We ran r²SCAN+rVV10 on the LiO(10-12)/Mg2SiO4(100) interface and found that its work of separation is 1.60 J/m², its shortest distance across is 1.90 Å and its interface dipole is 1.20 eV.
When the TaSi2(0001)/LaSF(001) interface is calculated with r²SCAN+rVV10 (remark: this method failed a lab check: work of separation), the work of separation is 1.37 J/m².
When P42/mnm SnO2(100) on I4/mmm SrO2(001) is calculated with r²SCAN+rVV10, the work of separation is 0.35 J/m², the shortest distance across is 2.54 Å and the interface dipole is 0.97 eV.
When the V3Sn(110)/PdCoO2(0001) interface is calculated with r²SCAN+rVV10, the work of separation is 6.04 J/m², the shortest distance across is 2.37 Å and the contact potential is -0.68 eV.
We ran r²SCAN+rVV10 on the SrHg(110)/LaCuO3(10-14) interface and found that its work of separation is 3.47 J/m², its shortest distance across is 2.35 Å and its contact potential is -3.01 eV.
When the Mg2PN3(100)/LaGaO3(110) interface is calculated with r²SCAN+rVV10, the work of separation is 1.72 J/m², the shortest distance across is 1.95 Å and the interface dipole is 0.13 eV.
When a film of Pt(111) on O-terminated PtCoO2(0001) is calculated with r²SCAN+rVV10, the work of separation is 3.05 J/m², the work of adhesion (at most twice the metal's surface energy) is 3.05 J/m², the contact angle is 63 degrees and the spacing is 2.05 Å.
When a film of V(110) on anatase-type TiO2(101) is calculated with r²SCAN+rVV10 (remark: this method failed a lab check: a work of adhesion's change between two substrates), the work of separation is 2.68 J/m², the work of adhesion (at most twice the metal's surface energy) is 2.68 J/m² and the contact angle is 95 degrees.
We ran r²SCAN+rVV10 on the Bi2Al4O9(100)/SnSe(010) [Cmcm] interface and found that its work of separation is 0.20 J/m², its shortest distance across is 3.38 Å and its interface dipole is 0.06 eV.
We ran r²SCAN+rVV10 on the PdGe(011)/K2MgH4(001) interface (remark: this method failed a lab check: work of separation) and found that its work of separation is 0.55 J/m².
When the Bi2GeO5(100)/CaMnO3(010) interface is calculated with r²SCAN+rVV10, the work of separation is 2.42 J/m², the shortest distance across is 1.89 Å and the interface dipole is -3.58 eV.
When the AlB2-type YSi2(10-10)/monoclinic MoO2(010) interface is calculated with r²SCAN+rVV10, the work of separation is 1.97 J/m², the shortest distance across is 1.66 Å and the contact potential is -1.52 eV.